Calculations on Cd2Ge3O8 (C2/m) with r2SCAN yield a V/N of 11.4 Å3/atom.
Calculations on Ac2Cu2Se (R-3m) with r2SCAN yield a V/N of 26.9 Å3/atom.